With r2SCAN+D3(BJ)-ATM, we obtain for a neutral Cu vacancy (next to 3 Al and 9 Cu) in Ag2Cu3Al2 (R3m) (28-atom cell, from the pure elements) a formation energy of 1.16 eV.
Calculations on a neutral interstitial C atom in Ag1 Ca2 Ga5 (P21/m) (32-atom cell, from the pure elements) with HSE06 (remark: doubtful: it includes the strain energy of another functional's geometry) yield a formation energy of 3.04 eV.
With PBEsol, we obtain for the neutral Y vacancy (14-fold site) in Al1 N1 Y3 (Cmcm) (30-atom cell, from the pure elements) a formation energy of 2.95 eV.
Calculations on a neutral Pd-on-Zn antisite in Sr2PdZn (R3m) (28-atom cell, from the pure elements) with HSE06 (remark: doubtful: it includes the strain energy of another functional's geometry) yield a formation energy of -0.59 eV.
With r2SCAN, we obtain for the neutral Sn vacancy in Ba3 S4 Sn1 (Pmm2) (32-atom cell, from the pure elements) a formation energy of 0.37 eV.
With PBEsol+D3, we obtain for a neutral Mg antisite on the Cd site (site 3 of 3) in Cd3 Mg3 S5 Te1 (Cm) (36-atom cell, from the pure elements) (remark: doubtful: it includes the strain energy of another functional's geometry) a formation energy of -1.54 eV.
Calculations on a neutral Pt vacancy (next to 4 In and 8 Pt) in WPt6In (P4/mmm) (32-atom cell, from the pure elements) with r2SCAN+SOC (remark: doubtful: it includes the strain energy of another functional's geometry) yield a formation energy of 0.66 eV.
With PBEsol, we obtain for a neutral Ge-on-Si antisite (site 1 of 5) in Ge2Si9C (Cm) (48-atom cell, from the pure elements) a formation energy of 0.24 eV.
Calculations on the neutral Mn vacancy in Mn1 Nb5 (P4/mmm) (24-atom cell, Nb-rich) with PBEsol yield a formation energy of 2.30 eV.
Calculations on a neutral Hg vacancy in BeHgGeSe4 (I-4) (35-atom cell, from the pure elements) with r2SCAN+D3(BJ)-ATM (remark: doubtful: it includes the strain energy of another functional's geometry) yield a formation energy of 2.65 eV.
Calculations on the neutral Pd vacancy in Pd2 Te3 (R-3m) (35-atom cell, Te-rich) with r2SCAN+SOC (remark: doubtful: it includes the strain energy of another functional's geometry) yield a formation energy of 0.03 eV.
With BEEF-vdW, we obtain for the neutral Au vacancy (8-fold site) in Ag1 Al1 Au4 Zn2 (R-3m) (32-atom cell, from the pure elements) (remark: doubtful: it includes the strain energy of another functional's geometry) a formation energy of 0.20 eV.
With BLYP, we obtain for a neutral Ga antisite on the Co site in Co1 Ga1 Ru1 Si1 (F-43m) (32-atom cell, from the pure elements) (remark: doubtful: it includes the strain energy of another functional's geometry) a formation energy of 3.92 eV.
With r2SCAN, we obtain for the neutral Co vacancy (site 2 of 5) in Co14 Fe1 Ge1 (P4/mmm) (32-atom cell, from the pure elements) (remark: doubtful: it includes the strain energy of another functional's geometry) a formation energy of 1.62 eV.
With PBEsol, we obtain for the neutral H vacancy (4-fold site) in Ba1 Ca2 H14 Ti2 (I4/mmm) (38-atom cell, from the pure elements) a formation energy of 0.92 eV.
Calculations on a neutral Ta antisite on the Al site (next to 8 Ru) in Al2 Ir1 Ru3 Ta2 (P4mm) (32-atom cell, from the pure elements) with PET-OMat-S (machine-learned potential) yield a formation energy of 1.49 eV.
Calculations on a neutral Se vacancy (next to 2 Al and 1 P) in AlPSe3 (C2/m) (30-atom cell, from the pure elements) with LDA (remark: doubtful: it includes the strain energy of another functional's geometry) yield a formation energy of 1.85 eV.
Calculations on the neutral O vacancy in Cs2 F4 O2 Te1 (C2/m) (36-atom cell, from the pure elements) with r2SCAN yield a formation energy of 0.86 eV.
With WC, we obtain for a neutral Pd vacancy in Hf3Pd4Bi2Sb2 (Fmm2) (33-atom cell, from the pure elements) (remark: doubtful: it includes the strain energy of another functional's geometry) a formation energy of 1.93 eV.
Calculations on the neutral Zr vacancy in Pd3 Sc2 Zr1 (P4/mmm) (24-atom cell, from the pure elements) with r2SCAN+D3(BJ) (remark: doubtful: it includes the strain energy of another functional's geometry) yield a formation energy of 2.08 eV.
Calculations on the neutral La vacancy in LaPtBi (lanthanum platinum bismuthide) (P63mc) (54-atom cell, from the pure elements) with r2SCAN yield a formation energy of 3.54 eV.
Calculations on the neutral Ag vacancy in Ag1 Hf2 N1 Zr1 (P4/mmm) (30-atom cell, from the pure elements) with PBEsol yield a formation energy of 2.83 eV.
With SCAN+rVV10, we obtain for the neutral Sc vacancy (site 2 of 3) in In1 N6 Sc5 (Pmmm) (48-atom cell, from the pure elements) (remark: doubtful: it includes the strain energy of another functional's geometry) a formation energy of 10.04 eV.
With PBEsol, we obtain for the neutral Pt vacancy (next to 3 Ni, 5 Pd and 4 Pt) in Ni1 Pd3 Pt4 (C2/m) (32-atom cell, from the pure elements) a formation energy of 1.45 eV.
Calculations on a neutral interstitial O atom in As5 In6 P1 (R3) (24-atom cell, from the pure elements) with r2SCAN+D4 yield a formation energy of -1.42 eV.
With BEEF-vdW, we obtain for the neutral S vacancy (next to 4 Pb and 2 Sn) in Cd1 Pb3 S6 Sn2 (P-1) (36-atom cell, from the pure elements) (remark: doubtful: it includes the strain energy of another functional's geometry) a formation energy of 1.71 eV.
Calculations on the neutral vanadium vacancy in Cr2 V1 W1 (P4/mmm) (32-atom cell, from the pure elements) with r2SCAN yield a formation energy of 4.86 eV.
With r2SCAN, we obtain for the neutral Se vacancy (6-fold site) in Cu3 K1 Se2 (C2/m) (36-atom cell, from the pure elements) a formation energy of 2.35 eV.
With HSE06, we obtain for the neutral Ge vacancy in Ge1 Si5 (P2) (48-atom cell, Ge-rich) (remark: doubtful: it includes the strain energy of another functional's geometry) a formation energy of 4.26 eV.
With MACE-MPA-0 (machine-learned potential), we obtain for the neutral Ni vacancy (11-fold site) in Ni3 Sc2 Sn2 (R3m) (28-atom cell, from the pure elements) a formation energy of 0.87 eV.
With PBEsol, we obtain for a neutral Ga antisite on the In site (site 2 of 3) in Al2 Ga1 In3 P6 (Pm) (24-atom cell, from the pure elements) a formation energy of -0.38 eV.
Calculations on the neutral Te vacancy (site 2 of 6) in Cd2 Mg1 Te6 Zn3 (Pm) (24-atom cell, from the pure elements) with r2SCAN+SOC (remark: doubtful: it includes the strain energy of another functional's geometry) yield a formation energy of 3.32 eV.